First-principles data

Calculations on Ti in place of one Al atom in the top plane of the Al-terminated γ-TiAl(110) surface (indices of the four-atom cell) with r²SCAN+rVV10 on rescaled rev-vdW-DF2 geometries (remark: the same calculation in rev-vdW-DF2 missed its lab check on pure metals; the slab may have a lower magnetic state) yield a substitution energy of Ti for Al relative to bulk Ti and bulk Al of 1.10 eV and a segregation energy relative to the equivalent site 5.5 Å below the surface (negative if this site is favored) of -0.01 eV.

With RPBE on rescaled rev-vdW-DF2 geometries, we obtain for Ir-doped Cu(111) (one substitutional Ir in the topmost layer) (remark: the same calculation in rev-vdW-DF2 missed its lab check on pure metals) a substitution energy of Ir for Cu relative to bulk Ir and bulk Cu of 0.49 eV and a segregation energy relative to the equivalent site 4.1 Å below the surface (negative if this site is favored) of 0.30 eV.

Calculations on one substitutional tungsten atom on the molybdenum sublattice 1.2 Å below the hexagonal MoSi2(10-11) surface terminated by silicon with r²SCAN+rVV10 on rescaled rev-vdW-DF2 geometries (remark: the same calculation in rev-vdW-DF2 missed its lab check on pure metals) yield a substitution energy of W for Mo relative to bulk W and bulk Mo of 0.50 eV and a segregation energy relative to the equivalent site 4.6 Å below the surface (negative if this site is favored) of -0.02 eV.

With r²SCAN+rVV10 on rescaled rev-vdW-DF2 geometries, we obtain for H in place of one Si atom 0.5 Å below the Si-terminated tetragonal WSi2(112) surface (H sits at the side of the vacancy, whose formation is included) (remark: the same calculation in rev-vdW-DF2 missed its lab check on pure metals; a whole plane shifted sideways, so it may depend on the slab's size) a substitution energy (H taken from gaseous ½ H2, Si returned to solid Si) of 0.63 eV and a segregation energy relative to the equivalent site 4.4 Å below the surface (negative if this site is favored) of -1.61 eV.

Calculations on O substituting for one Si atom in the outermost atomic layer of Si-terminated TaSi2(10-12) (O relaxes off the site) with RPBE on rescaled rev-vdW-DF2 geometries (remark: the same calculation in rev-vdW-DF2 missed its lab check on pure metals) yield an E_f(O_Si) referenced to H2O(g) − H2(g) and solid Si of -0.16 eV and a segregation energy relative to the equivalent site 4.2 Å below the surface (negative if this site is favored) of -3.20 eV.

Calculations on one O atom filling a single Ti vacancy 4.7 Å beneath the Si-terminated (111) facet of TiSi2 (C54) (axes a < b < c, O relaxes off the site) with rev-vdW-DF2 (remark: this method missed its lab check on pure metals; the clean surface is partly reconstructed) yield an E_f(O_Ti) referenced to H2O(g) − H2(g) and solid Ti of 3.37 eV.

With BEEF-vdW on rescaled rev-vdW-DF2 geometries, we obtain for substitutional Cl at a site 4.4 Å below the W(110) surface (remark: the same calculation in rev-vdW-DF2 missed its lab check on pure metals) a reaction energy for substituting Cl for W, consuming HCl(g) and yielding ½ H2(g) and W(s) of 5.26 eV.

With r²SCAN+rVV10 on rescaled rev-vdW-DF2 geometries, we obtain for substitutional Ti at a site 2.4 Å below the Al(111) surface (remark: the same calculation in rev-vdW-DF2 missed its lab check on pure metals) a substitution energy of Ti for Al relative to bulk Ti and bulk Al of -1.11 eV and a segregation energy relative to the equivalent site 4.7 Å below the surface (negative if this site is favored) of 0.23 eV.